Computed values

When hexagonal close-packed ruthenium is calculated with GGA-PBE, the density of states within about 0.2 eV of the Fermi energy is 0.844 states/eV per atom and the Fermi-surface average of vF is 6.275 10⁵ m/s.

We ran PET-MAD-S 1.6 (machine-learned potential) on tetragonal PbZrO3 (PZO) in P4mm, tetragonal (+2% isotropic strain within the (001) plane) (remark: without LO-TO splitting) and found that its top zone-centre optical mode is 544 cm^-1.